DFT results

A Zn atom (neighbours O at 2.01, 2.03, 2.06 and 2.09 Å; H at 1.90 Å; nearest metal Zn at 2.86 Å; 1.9 Å from the defect) at an O vacancy holding one H (charge +1; as H on metal; the missing O was bonded to 1 In, 2 Ga and 1 Zn; nearest metals Zn at 2.0 Å, Ga at 2.2 Å, In at 2.3 Å, Zn at 3.3 Å and Ga at 3.4 Å) in amorphous InGaZnO4 was studied in r²SCAN ΔSCF (remark: not checked against measurements; a learned potential made the glass; includes a lasting rearrangement of the glass; without the cell's charged background, about 0.2 eV higher per unit of positive charge), where its ΔE_B(Zn 2p) with respect to the pristine-film Zn average equals -0.23 eV.